DFT results

- ScRhCd₄ in F-43m, no. 216: PBEsol atomic volume 18.8 Å³ per atom